DFT results

r²SCAN+rVV10 gives Pb2CdS2Se (P1) a formation energy per atom of -0.7 eV per atom.
DFT (PBEsol) predicts that phosphorus substituting for tellurium in Cs₂PbTe₂ (C2/c, No. 15) (1 in 12) has a substitutional energy of 2.0 eV.
DFT (r2SCAN) predicts that Mo₃TaTi (Fmm2, No. 42) has a cell parameter a of 3.184 Å, a lattice constant b of 4.579 Å, a length of lattice vector c of 22.15 Å, a crystal density of 10.63 g/cm³, a ⟨dNN⟩ of 2.700 Å and a shortest nearest-neighbor distance of 2.671 Å.
DFT (PBEsol) gives FeZr₃ (P4/mmm, No. 123) a min. optical phonon freq. at Γ (imag. as negative) of 93.39 1/cm.
PBEsol+D3 gives the HgMgTe₃Zn (010) surface (Cm, No. 8) (8.9 Å film) (remark: doubtful: it includes the strain energy of another functional's geometry) a surface energy of 0.4 J/m^2.
DFT (PBEsol) predicts that a sheet of Bi₂S₃Sb₂Se₃ (Pmc2₁, No. 26) (2 layers) (remark: doubtful) has an electron affinity χ of 4.4 eV.
As measured, CrSi (P213) has a formation enthalpy of -53.3 kJ/mol (298 K, Knudsen effusion mass spectrometry). hybrid DFT (HSE06) predicts that CrSi (P4/nmm) (remark: doubtful: it includes the strain energy of another functional's geometry) has a formation energy per atom of 0.2 eV per atom.
DFT (PBEsol) predicts that a neutral Bi interstitial in Cs2SrMgBi2 (P-4m2) (24-atom cell) has a net μ_spin per cell of 1 μB and a highest spin magnetic moment among all atomic sites of 0.161 μB.
MACE-MPA-0 (machine-learned potential) gives Br₂Cl₄CsKMn (I4̄m2, No. 119) a shear modulus (VRH average) of 5.25 GPa, a Young's modulus (Voigt–Reuss–Hill average) of 13.04 GPa, a highest zone-center phonon frequency of the computed cell of 317.9 1/cm, an energy of mixing ΔE_mix (reference states: K₂MnCl₄Br₂ and Cs₂MnCl₄Br₂, both in space group I4/mmm) of 7.722 meV/atom, an isotropic Poisson ratio (VRH) of 0.242 and a vL (polycrystal) of 2.241 km s⁻¹.
hybrid DFT (HSE06) gives a neutral indium vacancy (site 2 of 4) in Ag₄EuIn₈ (C2/m, No. 12) (26-atom cell) a density of states within about 0.4 eV of the Fermi energy of 0.293 states/eV per atom, a spin polarization around the Fermi energy of 0.49 %, a net μ_spin per cell of 14.19 μB and a highest spin magnetic moment among all atomic sites of 7.016 μB.
hybrid DFT (HSE06) gives a neutral silicon-on-tin antisite in Ge₅Si₂Sn (Pm, No. 6) (32-atom cell, from the pure elements) (remark: doubtful: it includes the strain energy of another functional's geometry) an E_f of -0.4 eV.
DFT (PBEsol) predicts that Ag2Au6Ga2Sb (Cm) has an atomic volume of 18 A^3/atom.